ZrTa(PO₄)₃ (#161); r2SCAN (remark: signs depend on the cell's orientation); piezoelectric stress coefficient (e15): -0.01 C/m²; piezoelectric stress coefficient (e22): 0.04 C/m²; piezoelectric stress coefficient (e31): 0.11 C/m²; piezoelectric stress coefficient (e33): 0.02 C/m²
Gd₂OS₂ (#14); HSE06; electronic permittivity: 5.65; refractive index: 2.38; birefringence: 0.078; reflectance below the gap: 0.166; electronic polarisability: 14.5 Å³ per formula unit
ullmannite-type BiIrS; r2SCAN; largest Pockels coefficient: 1.43 pm/V; largest n3r: 122 pm/V; largest n3r over the permittivity along the field: 4.74 pm/V; refractive index: 4.404
Cs₂ZrO₃ (#63); r2SCAN; highest polar longitudinal frequency: 725 cm-1